Computed values

Li2SiWO6 [R3] / HSE / mean atomic volume 9.7 Å3/atom
Lu2AsTe [P63/mmc], on the lattice of Sc2AsTe / HSE / calculated band-gap energy 0.00 eV
Si2Ge [P63/mmc] / r²SCAN / crystallographic density Dx 4.425 g/cm³ / mean nearest-neighbour (NN) spacing 2.578 Å / length of lattice vector a 4.653 Å / cell parameter along the c axis 5.156 Å / mean radius of the first coordination shell around the silicon site 2.880 Å
KTaO2 [P63/mmc] / r²SCAN / G_VRH 103.8 GPa / VRH Young's modulus 256.8 GPa / second-order elastic constant C11 351.1 GPa / second-order elastic constant C12 110.7 GPa / second-order elastic constant C13 60.27 GPa
LiBa4TaNb2O12 [I4/mmm], on the lattice of LiSr4TaNb2O12 / evGW@r²SCAN / calculated minimum vertical band gap 4.749 eV
Hf3RuRh2 [P4/mmm] / PBEsol+DMFT / highest long-lived on-site d-electron moment in the paramagnetic (PM) phase 0.102 Bohr magnetons / largest instantaneous d-electron local moment 1.464 Bohr magnetons / quasiparticle mass renormalization 1.075
Pt2NiSi3 [R3m], -3% biaxial strain in the (11-20) plane / GGA-PBEsol / electronic density of states near the Fermi level (within about 0.2 eV) 0.450 states/eV per atom / strain energy 13.58 meV per atom / mean in-plane stress (negative in compression) -4.594 GPa
InAl5B2N8 [P3m1] / rSCAN / calculated band-gap energy 1.41 eV